Simulation summary

* orthorhombic WIrO4 in Cmmm, no. 65, biaxial ε_∥ = +1%, (100) plane: r2SCAN meta-GGA mean atomic volume 11 Å³/atom
* orthorhombic NiPdIn2 in Pmm2, no. 25, biaxial ε_∥ = +0.5%, (001) plane: GAM mean atomic volume 17 Å³/atom
* cubic MoMnCoZn in F-43m, no. 216: MACE-MPA-0 (machine-learned potential) mean atomic volume 13 Å³/atom
* monoclinic SnPt3Te8 in C2/m, no. 12: rev-vdW-DF2 mean atomic volume 27 Å³/atom
* tetragonal CaMnAl6 in P4/mmm, no. 123: r2SCAN meta-GGA (remark: doubtful) mean atomic volume 19 Å³/atom
* tetragonal MgAg2SiTe4 in I-42m, no. 121, uniaxial strain ε = -0.5% along [110]: HSE06 hybrid DFT mean atomic volume 31 Å³/atom
* orthorhombic Ti5TaRu6 in Cmmm, no. 65, biaxial ε_∥ = -2%, (100) plane: DFT (PBEsol) mean atomic volume 14 Å³/atom
* TlPtBiO6 in P312: DFT (PBEsol) mean atomic volume 13 Å³/atom